## Ce-doped monoclinic Hf₀.₅Zr₀.₅O₂ (P21/c) with 12.5% of cation sites substituted, in-plane cell vectors of the polar phase's (111) plane scaled by +2% biaxial strain, own orientation of lowest energy, one special quasi-random Hf₁₄Zr₁₄Ce₄O₆₄ cell
DFT-PBEsol results
remark: not checked against measurements
minimum pseudocubic lattice parameter: 5.009 Å
intermediate pseudo-cubic cell parameter: 5.147 Å
largest pseudocubic lattice parameter: 5.359 Å

## antipolar orthorhombic (Pbca) HfO₂ with Mo on 12.5% of the cation sites and charge-compensating vacancies on 6.25% of the cation sites, unstressed, disorder represented by a single Hf₂₆Mo₄O₆₄ quasirandom cell
r2SCAN+rVV10 results
remark: not checked against measurements
minimum pseudocubic lattice parameter: 4.946 Å
intermediate pseudo-cubic cell parameter: 5.039 Å
largest pseudocubic lattice parameter: 5.203 Å